DFT results

CaCoB in P4/nmm was studied in r²SCAN+rVV10, where its energy cost of exfoliation per unit area (ΔE_exf) equals 79.4 meV/Å^2, its E_exf per atom equals 167 meV per atom, its monolayer DOS at E_F equals 0.59 per eV per atom, its monolayer WF equals 3.46 eV and its monolayer thickness excluding van der Waals radii equals 4.59 Å.

Within r²SCAN+rVV10, the (001) surface plane of coccinite (HgI2) (I termination above Hg, from the bulk band edges) is found to have an ionization energy of 6.20 eV.

Within r2SCAN meta-GGA, a (121)-oriented NiPt4 surface in I4/m (NiPt4 termination above NiPt4) is found to have a work function of 5.46 eV.

Within r²SCAN with HSE06 band edges, a Ta interstitial in Ag2Ta4O11 in R-3c (remark: further charges may be stable) is found to have an unpaired-spin count for q = +5 of 0.00, an unpaired-spin count for q = +4 of 1, an unpaired-spin count for q = +3 of 0.00, an unpaired-spin count for q = +2 of 1 and an unpaired-spin count for q = +1 of 0.00.

Within r²SCAN+rVV10, a random alloy of TiTeSe in P-3m1 is found to have a heat of mixing of 8.2 meV per atom, a regular solution parameter Ω of 0.049 eV per shared site, a D_calc of 5.63 g cm⁻³ and a volume in excess of the Vegard's law prediction of 1.7 %.

Within r²SCAN+rVV10 with HSE06 band edges, Sn substituting for Bi in orthorhombic Bi2Se3 in Pnma (Wyckoff site 4c, atomic coordinates 0.01, 0.25, 0.17) (remark: further charges may be stable) is found to have a ZPL of the conduction-band-to-defect transition (initial charge state 0) of 0.92 eV, a relaxation energy E_rel (electron capture, initial charge 0) of 0.24 eV, a mean phonon energy E_ph for capture of an electron by the 0 charge state of 17 meV, a S (Huang–Rhys, lower bound) for e⁻ capture at q = 0 of 14.3, a classical energy barrier to non-radiative electron capture by the defect in charge state 0 of 0.49 eV and a PL band maximum ħω_max for radiative capture of a CBM electron in charge state 0 of 0.68 eV.

a (001)-oriented Ti2V3C4 surface in C2/m (Ti termination above C) was studied in r2SCAN meta-GGA, where its average surface stress (f_xx + f_yy)/2 (positive in tension) equals 1.9 N/m.

a (010)-oriented Sr2Ag(AsO4)2 surface in C2/m (a half-occupied layer of O termination above Sr2AgAs2O4) was studied in r2SCAN meta-GGA, where its perpendicular relaxation of the outermost oxygen atoms away from the slab's central plane equals -0.23 Å.

Within r²SCAN with HSE06 band edges, the O vacancy in cristobalite-type BAsO4 in I-4 (remark: further charges may be stable) is found to have an unpaired-spin count for q = +2 of 0.00, an unpaired-spin count for q = +1 of 1 and an unpaired-spin count for q = 0 of 0.00.

Al substituting for C in 21R-SiC (at (0, 0, 0.27), Wyckoff 3a) was studied in r²SCAN with HSE06 band edges (remark: further charges may be stable), where its unpaired-spin count for q = 0 equals 1 and its unpaired-spin count for q = -1 equals 0.00.

Within DD-RSH-CAM, Sn substituting for In in ordered In0.875Al0.125P in F-43m (at (0, 0, 0), Wyckoff 4a) is found to have a donor level (0/1+) above E_v of 1.73 eV and a donor level (0/1+) below E_c of 0.01 eV.

Within r2SCAN meta-GGA, the neutral Ga vacancy in θ-CuGa2 in P4/mmm (under gallium-rich conditions) is found to have an energy of formation of 0.95 eV.